compound & space group & system & theory & remark & result \\
\hline
UAg2Tl2Se4 & C2/m & - & GGA-PBEsol & - & net magnetic moment μ 0.22 μB/atom \\
B8 aluminum phosphide & - & C substituting for P (CP), substituted fraction x = 1/18 & MS-PBEl & - & density of electronic states g(E) within roughly 0.4 eV on either side of the Fermi level 0.229 states/eV per atom \\
Ba$_2$CaMg$_3$ & P4/mmm & La substituting for Ca (LaCa), substituted fraction x = 1/4 & r²SCAN & - & density of electronic states g(E) within roughly 0.4 eV on either side of the Fermi level 0.903 states/eV per atom \\
A15 Nb$_3$In & - & Ir substituting for In (IrIn), substituted fraction x = 1/8 & r²SCAN & - & density of electronic states g(E) within roughly 0.4 eV on either side of the Fermi level 1.125 states/eV per atom \\
FeCo$_4$Ge & - & (100) film, approximately 15 Å thick, indexed in the ordered unit cell, with Ni on the outermost Co sites & GGA-PBEsol & - & work function φ 4.58 eV \\
Zr$_3$GeO$_8$ & I$\bar{4}$2m & Sr substituting for Zr (SrZr) (8-fold site), substituted fraction x = 1/6 & GGA-PBEsol & - & net spin magnetization integrated over the cell 2 μB; maximum local spin moment 0.225 μB \\
In$_2$TeSe & P6$_3$mc & sheet, 2 monolayers & vdW-DF2 & doubtful: the gap is so narrow that the bands may be inverted & effective mass of electrons 0.13 m₀ \\
(0001)-oriented Ba$_3$CrN$_3$ surface & P6$_3$/m & 8.1 Å thick film & r²SCAN & - & mean nearest-neighbour (NN) spacing 2.166 Å; slab thickness d between the centres of the outermost atoms 5.399 Å; shortest interatomic distance d$_{min}$ 1.714 Å \\
Ti$_2$CoAl & R3m & - & MACE-MPA-0 (machine-learned potential) & doubtful: it relaxed to a cell whose proportions differ from the given one's by over 8% & V/N 15.1 A^3/atom \\
(001)-oriented V$_2$W$_5$ surface & C2/m & 20.6 Å thick film & GGA-PBEsol & - & work function φ 4.01 eV \\
(001)-oriented K$_2$VBr$_6$ surface & C2/m & 11.8 Å thick film & TASK & - & net magnetic moment μ 0.11 μB/atom \\
(11$\bar{2}$0)-oriented Mg$_8$LaSb$_6$ surface & R$\bar{3}$ & 8.1 Å thick film & GGA-PBEsol & doubtful: so small a gap may close between the k-points & computed electronic band gap 0.08 eV \\
(11$\bar{2}$0)-oriented CaPtP surface & P$\bar{6}$m2 & 4.0 Å thick film & HSE & doubtful: it includes the strain energy of another functional's geometry & E$_{surf}$ 1.14 J/m2 \\
(001)-oriented InCrO$_3$ surface & Pnma & 10.3 Å thick film & MACE-MPA-0 (machine-learned potential) & not the ground state & E$_{surf}$ 1.44 J/m2 \\
ScZr$_3$O & Pm$\bar{3}$m & - & DFT-LDA & - & density of electronic states g(E) within roughly 0.4 eV on either side of the Fermi level 0.986 states/eV per atom \\
In3Al5PAs7 & Cm & - & r²SCAN & - & lattice parameter a 7.109 Å; unit-cell parameter b 4.105 Å; c-axis lattice parameter 27.03 Å \\
(10$\bar{1}$0)-oriented K$_5$CuSb$_2$ surface & R$\bar{3}$m & 5.1 Å thick film & BLYP & doubtful: so small a gap may close between the k-points & computed electronic band gap 0.03 eV \\
HfIrCoIn & Imm2 & - & r²SCAN & - & bulk modulus B 181 GPa \\
Ca$_2$HgI$_4$ & R$\bar{3}$m & - & r²SCAN+rVV10 & - & formation energy per atom -1.76 eV/atom \\
CrPd3Au2 & P2/m & Co substituting for Pd (next to 6 Au, 2 Cr and 4 Pd), 1 in 12 & GGA-PBEsol & - & substitution energy E$_{sub}$ 0.92 eV \\
(0001)-oriented Pd$_2$SnSe$_3$ surface & P$\bar{3}$m1 & 5.0 Å thick film & HISS & doubtful: it includes the strain energy of another functional's geometry & E$_{surf}$ 0.39 J/m2 \\
WPt$_6$Ni & P4/mmm & neutral Pt vacancy (VPt) (next to 8 Pt and 4 W), cell size N$_{atoms}$ = 32 & GGA-PBEsol & doubtful & net spin magnetization integrated over the cell 1.359 μB \\
HfSSe & C2/m & sheet, 3 monolayers & HISS & - & computed direct band gap 1.861 eV; harmonic average of the effective mass of holes over crystal directions 0.222 m₀ \\
(11$\bar{2}$0)-oriented Pb$_2$CdSnSe$_4$ surface & R3m & 6.3 Å thick film & GGA-PBEsol & - & E$_{surf}$ 0.47 J/m2 \\